Computed values

Formula, Space group, Case, Functional, γ_surf [J m-2]
Ni3RuSi2, P21/m, "(112) surface, no spin", r2SCAN, 2.15